Within r2SCAN-D4/SMD//B3LYP-D4 with 12 explicit outer waters, the reaction [Bi(H₂O₂)(OH)(H₂O)₄]²⁺ ⇌ [Bi(HO₂)(OH)(H₂O)₃]⁺ + H₂O + H⁺ in aqueous solution (ligand, in any protonation state: peroxide) (remark: the same calculation in ωB97M-V/SMD missed its lab check; the method's mean absolute error on like measurements is 2.6 log units) is found to have a pKa at 25 °C of 0.6.

the gas-phase dissociative ionization e⁻ + TeCl(NCO) → TeCl⁺ + NCO + 2 e⁻ was studied in CCSD(T)//ωB97X-D3(BJ) (remark: not checked against measurements), where its thermochemical threshold energy at 0 K equals 11.36 eV.

Within ωB97X-D3(BJ), gaseous NbOF3 (name: trifluorooxoniobium) is found to have a Nb-O distance of 1.676 Å, a Nb-F distance (center to ligand) of 1.862 Å, a F-Nb-F angle of 111 degrees and a F-Nb-O angle of 108 degrees.

H at an interstitial site (Hᵢ) in α-quartz SiO₂ (charge 0, spin 1/2, about C2 symmetry, nucleus: O with 2 Si at 1.61 Å, 2.36 Å from the atom with the most spin, mean of 2 alike) was studied in HSE06 (remark: this charge is never the stable one), where its isotropic ¹⁷O hyperfine coupling a equals -15.4 MHz, its axial ¹⁷O hyperfine coupling b (A∥ = a + 2b) equals -4.27 MHz, its quadrupole coupling eQVzz/h of ¹⁷O equals -5.45 MHz, its field-gradient asymmetry η equals 0.18, its net spin on the atom (in its Voronoi cell) equals 0.023 electrons and its net s spin on the atom (in its PAW sphere) equals 0.002 electrons.

the process ZrF₃(g) + e⁻ → ZrF₂(g) + F⁺(g) + 2e⁻ was studied in CCSD(T)//ωB97X-D3(BJ) (remark: not checked against measurements; a ground state's spin is unsure), where its thermochemical threshold energy at 0 K equals 24.30 eV.

the solution-phase reaction H₂SO₄ + Mo(O)₂(OH)(OMo(O)₂(OH)) = S(O)₂(OH)(OMo(O)₂(OH)) + Mo(O)₂(OH)₂ (forward direction, solvent: water) (1 M undissociated species in pure water, implicit solvent only) was studied in LC-ωPBE-D3(BJ)/SMD//B3LYP-D4 (remark: checked against only a few measurements), where its Gibbs energy of reaction at 25 °C equals 17.7 kJ/mol.

Within LAK on r2SCAN geometries, an O atom (bonded to 3 In and 1 Zn; 3.04 Å from the defect) at an O vacancy holding two H (charge 0; as two H on metals; the missing O was bonded to 2 In and 1 Zn; nearest metals In at 2.0 Å, Zn at 2.1 Å, In at 2.1 Å, Zn at 3.6 Å and Zn at 3.6 Å) in low-density non-crystalline InGaZnO₄ (mass density 5.53 g/cm³) (remark: such values missed their lab check; a learned potential made the glass) is found to have a quadrupole coupling C_Q of ¹⁷O of -1.31 MHz.

aqueous [Cu(CH2N5)(OH)(H2O)3] (square pyramidal, doublet, ligand bound by 1 ring N; ligand, in any protonation state: 5-aminotetrazolate) was studied in B3LYP-D4/C-PCM with no outer waters, where its O-H bond length of the most positive H equals 0.971 Å, its zero-point energy equals 366.6 kJ/mol and its coordination number of Cu equals 5.

A surface Si atom (bonded to 4 Si; 2.4 Å below the surface's top heavy atom; one of 9 alike) of Si(111):F with a single F on every topmost Si atom was studied in r2SCAN on r2SCAN+rVV10 geometries (remark: an idealized termination), where its Bader charge of Si (ground state) equals 0.09 e and its Bader charge of Si (with the core hole, counting its charge) equals -1.56 e.

Within LDA, 4L-WS₂ (AbA CaC AbA BcB) (stacking notation starts at the bottom, capitals mark anions) (remark: not checked against measurements) is found to have a mean electrostatic potential at layer 2's atoms minus layer 1's (from the bottom) of 90.5 mV, a mean electrostatic potential at layer 3's atoms minus layer 2's (from the bottom) of -78.3 mV and a mean electrostatic potential at layer 4's atoms minus layer 3's (from the bottom) of -91.0 mV.

An F atom (bonded to W; one of 4 alike) of intact adsorbed WF6 on O(2×2)/Ru(0001) surface with hcp-site O at 1/4 ML coverage (surface coverage 0.99 nm⁻²) was studied in r2SCAN ΔSCF on r2SCAN+rVV10 geometries (remark: not checked against measurements; partly dissociated, with a bond stretched by over 18%; a bond of the surface opens), where its core-level F 1s binding-energy shift (relative to F bonded to W in gaseous WF6, after adding the adsorbate-free surface's work function) equals -4.62 eV, its initial-state part of the F 1s shift (relative to F bonded to W in gaseous WF6, after adding the adsorbate-free surface's work function) equals -2.56 eV and its final-state (screening) part of the F 1s shift (relative to F bonded to W in gaseous WF6, after adding the adsorbate-free surface's work function) equals -2.06 eV.

Within r2SCAN ΔSCF on r2SCAN+rVV10 geometries, an N atom (in C6H19AlN3; bonded to H, 2 C and Al; donating an H bond to O) of reacted Al(NMe2)3 (turned into C6H19AlN3 (with H from the slab, on Al and O)) on amorphous Al2O3 with 7.2 OH per nm² (coverage 0.90 per nm²) (remark: its lab check passed, but had no case like this; one small patch, and a learned potential made the glass; the surface is metastable, as it has a lower form; other products may be lower) is found to have a core-level N 1s binding energy (from the vacuum level of the adsorbate-free surface, calibrated to one measured line) of 405.95 eV.

Interstitial N in bixbyite In2O3 (Ia-3) (charge 0, spin 1/2, about C1 symmetry, nucleus: In with 5 O at 2.11 to 2.21 Å and 1 N at 2.40 Å, 2.4 Å from the atom with the most spin) was studied in PBEsol on HSE06 geometries, where its net spin on the atom (in its Voronoi cell) equals 0.033 electrons.

The reaction MoO2Cl2 → MoO2Cl* + Cl* on hydroxylated wurtzite ZnO(0001) (5.6 bridging OH/nm²) (1.08 nm² surface unit cell, gas-phase pressure of 10 Pa) was studied in transition-state theory on optB88-vdW//r2SCAN+rVV10 (remark: r2SCAN+rVV10 missed its lab check on sticking probabilities; a higher saddle may lie on the way; a lower path may exist; includes a rearrangement of the surface; other bonds change too; the polar slab has an unscreened field), where its Arrhenius activation energy of the reaction from the adsorbed state (250 °C) equals 0.20 eV, its log10 of the rate constant of the reaction from the adsorbed state in s⁻¹ (250 °C) equals 10.8 and its log10 of the forward rate per site in s⁻¹, ignoring the reverse reaction (250 °C) equals 4.2.

Ge at the Zr position (GeZr) in ordered Hf₀.₅Zr₀.₅O₂ (P1̄) (alloy with an ordered atomic arrangement) was studied in G₀W₀@r2SCAN + r2SCAN relaxation energies (remark: the host's gap may be too narrow; the carriers probably lie mostly on the host's atoms; not converged with the cell's size; not checked against measurements), where its transition level above valence band (0/-2) equals 3.91 eV.

ion-pair production in the gas phase (e + BH₂Br → BHBr⁺ + H⁻ + e) was studied in CCSD(T)//ωB97X-D3(BJ) (remark: not checked against measurements), where its thermochemical threshold energy at 0 K equals 11.14 eV.

Within LAK ΔSCF on r2SCAN geometries, a Zn atom (neighbours O at 1.94, 1.98, 1.99 and 2.14 Å; nearest metal Zn at 2.78 Å; 3.58 Å from the defect) at an O vacancy (charge +2; the missing O was bonded to 1 In, 1 Ga and 2 Zn; nearest metals Ga at 1.9 Å, In at 2.4 Å, Zn at 2.4 Å, Zn at 2.9 Å and Zn at 3.0 Å) in amorphous InGaZnO_x (In/Ga/Zn molar ratio 3/1/2) (remark: not checked against measurements; a learned potential made the glass; includes a lasting rearrangement of the glass; without the cell's charged background, about 0.2 eV higher per unit of positive charge) is found to have a core-level Zn 2p binding-energy shift (relative to its element's mean in the defect-free film) of 0.49 eV.

Interstitial H (charge 0; as H on metal; nearest metals Zn at 1.9 Å, Zn at 2.5 Å, Ga at 2.5 Å, Zn at 2.7 Å and Ga at 3.0 Å) in amorphous InGaZnO_x (In/Ga/Zn molar ratio 1/3/2) was studied in LAK on r2SCAN geometries (remark: not checked against measurements; a learned potential made the glass; the structure isn't a minimum in HSE06; this form is never the stable one in HSE06), where its standard deviation of the whole ESR pattern from In, Ga and H hyperfine splittings equals 19.6 mT, its standard deviation of the whole ESR pattern from In, Ga and H hyperfine splittings (without the nucleus that adds most) equals 2.6 mT and its participation ratio of the spin (as a share of a cell of about 170 atoms) equals 0.029.

an isolated pair of neutral P and Tl atoms (lowest electronic state found, spin-unrestricted) was studied in scalar-relativistic r2SCAN, where its net number of unpaired spins (0.25 Å apart) equals 2, its net number of unpaired spins (0.3 Å apart) equals 0.00, its net number of unpaired spins (0.35 Å apart) equals 0.00, its net number of unpaired spins (0.4 Å apart) equals 2, its net number of unpaired spins (0.45 Å apart) equals 2 and its net number of unpaired spins (0.5 Å apart) equals 2.

an isolated Ni⁰–Cd⁰ atom pair (lowest-energy electronic state found) was studied in scalar-relativistic r2SCAN, where its highest occupied orbital energy (1.3 Å apart) equals -4.00 eV, its highest occupied orbital energy (1.4 Å apart) equals -3.85 eV, its highest occupied orbital energy (1.5 Å apart) equals -3.78 eV, its highest occupied orbital energy (1.6 Å apart) equals -3.71 eV, its highest occupied orbital energy (1.8 Å apart) equals -3.48 eV and its highest occupied orbital energy (2 Å apart) equals -4.23 eV.

Within CCSD(T)//ωB97X-D3(BJ), gaseous AlHI2 (name: hydridodiiodoaluminium) is found to have a vertical ionization energy of 9.71 eV and an adiabatic ionization energy of 9.42 eV.

An F atom (bonded to Ti of the surface; one of 2 alike) of reacted XeF2 (split into Xe (on Ti) and 2 × F (on Ti)) on clean (100)-oriented TiN surface (surface coverage 0.86 nm⁻²) was studied in r2SCAN+rVV10 (remark: other products may be lower), where its bond length F-Ti (to the surface) equals 1.82 Å and its height above the adsorbate-free surface's top heavy atom equals 2.0 Å.

Within r2SCAN-D4//ωB97X-D3(BJ), dissociative electron attachment to gas-phase Sn(OH)₄ forming OH⁻ and Sn(OH)₃ (remark: not checked against measurements) is found to have a thermochemical threshold energy at 0 K of 1.95 eV.

Within transition-state theory on rev-vdW-DF2//r2SCAN+rVV10, the reaction O-[C4H12NSi]* + Hf(NEtMe)4 → O-Hf(NEtMe)3* + [C4H12NSi]NEtMe (Hf(NEtMe)4 = tetrakis(ethylmethylamido)hafnium) at a full inhibitor layer of bis(dimethylamino)dimethylsilane (bound by SiMe2(NMe2)2 + H* → SiC4H12N* + C2H7N; 1.7 per nm²) on amorphous HfO2 with 6.7 OH per nm² (1.19 nm² cell, gas at 10 Pa) (remark: not checked against measurements; a higher saddle may lie on the way; from a constrained structure, not a true saddle; one patch of a glass that a learned potential made; other bonds change too; the true top may be higher; with estimated vibrations) is found to have a log10 of the rate constant of the reaction from the adsorbed state in s⁻¹ (250 °C) of -7.2.